First-principles data

[PBE] ordered Sn₀.₅Ge₀.₅Sb (P-3m1, trigonal): V/N = 27.4 Å^3/atom
[RPBE] AlAs (Cmc21), Hg substituting for Al, under -1% of biaxial strain in the (10-10) plane, 1 in 16: theoretical widest DOS gap near the Fermi level E_F = 1.552 eV, theoretical occupied-unoccupied gap = 0.000 eV [measured: undoped AlAs (F-43m): band gap 2.16 eV (approximate)]
[rev-vdW-DF2] WMo₂ReSe₈ (Pmm2, orthorhombic): D(E) averaged from about 0.4 eV below to about 0.4 eV above E_F = 0.226 states/eV per atom
[PBEsol] Cu (Fm-3m), (110) surface, 6.3 Å film: average distance from each atom to its closest neighbor = 2.463 angstrom, geometric slab thickness excluding atomic radii = 4.907 angstrom, shortest interatomic distance d_min = 2.454 angstrom
[r2SCAN+rVV10] HfSnS₄ (P-3m1, trigonal), Fe_Hf center, 1/4 substitution: substitution energy = 5.65 eV
[PET-OMat-S (machine-learned potential)] LiTi₃S₆ (P-3m1, trigonal), Pb_Ti center (site 2 of 2), 1/9 substitution (remark: doubtful: it includes the strain energy of another functional's geometry): substitution energy = 4.65 eV
[WC] AlBAs2, (11-20) film, about 9 Å thick ({110} on the underlying cubic axes): electron affinity χ = 4.55 eV
[HSEsol] Ga₂AlAs₃ (P3m1, trigonal), V_As⁰ center (next to 1 Al and 3 Ga), 24-atom supercell (remark: doubtful: the step to a band edge, which was taken from another method's bands, may not hold here): theoretical occupied-unoccupied gap = 0.000 eV
[r²SCAN] Zr₄Ni₃PdSn₄ (P-43m, cubic): CBM effective mass = 0.55 m_e
[PBE] tetragonal SiS₂: theoretical band gap = 3.27 eV
[PBEsol] tetragonal rutile VO₂(100) surface, 9.1 Å thick film: work function φ = 5.73 eV [measured: VO2 (P21/c): work function 4.81 eV]
[HSE06@PBE] hexagonal Y2O2S (P-3m1), (11-20) surface, 5.7 Å film: ionization potential (IP) = 5.02 eV
[r²SCAN] NaTh (Cmmm, orthorhombic): D(E) averaged from about 0.4 eV below to about 0.4 eV above E_F = 1.017 states/eV per atom
[PET-MAD-S 1.6 (machine-learned potential)] ZrTiN2 (R-3m), (10-10) surface, 5.3 Å film: surface energy γ = 2.74 J m-2
[PBEsol] Sr₂ZrSnO₆ (Fm-3m, cubic): highest Gamma-point phonon wavenumber of the calculated cell = 828.4 cm^-1
[PBE] delta′-Ti₂N: D(E) averaged from about 0.2 eV below to about 0.2 eV above E_F = 0.446 states/eV per atom
[HSE06] B3 AlP, V_Al⁰ center, 54-atom supercell (remark: doubtful: differences from other cells or methods may come from unequal k-meshes, smearings or other settings): theoretical widest DOS gap near the Fermi level E_F = 1.032 eV, theoretical occupied-unoccupied gap = 1.032 eV, net spin magnetic moment per cell = 3 μB, highest spin magnetic moment among all atomic sites = 0.301 μB [measured: undoped AlP (F-43m): band gap 2.45 eV (300 K)]
[SevenNet-l3i5 (machine-learned potential)] PbSbAsO₆ (P312, trigonal): V/N = 14.3 Å^3/atom
[PBE+D3(BJ)] MgAgSb (F-43m), (110) surface, 6.9 Å film: D(E) averaged from about 0.2 eV below to about 0.2 eV above E_F = 0.227 states/eV per atom
[r²SCAN] AuCu3-type LaPd₃, Pdᵢ⁰ center, 32-atom supercell: maximum host-atom displacement Δr_max = 0.519 angstrom
[PET-OMAD-S (machine-learned potential)] HfZrN2 (C2/m) (remark: without LO-TO splitting): maximum zone-center phonon frequency (no LO-TO splitting) = 549 cm^-1
[HSE06] Al₃P₂As(11-20) surface (P3m1, trigonal), 5.9 Å thick film: theoretical band gap = 0.98 eV
[LDA] GeSb2SeTe3 (R3m) (remark: doubtful: it includes the strain energy of another functional's geometry): heat of formation = -0.13 eV per atom
[LDA] ordered Ta₀.₅Nb₀.₅As₀.₅P₀.₅ (Imm2, orthorhombic): D(E) averaged from about 0.2 eV below to about 0.2 eV above E_F = 0.152 states/eV per atom, ⟨v_F⟩ = 3.359 10⁵ m/s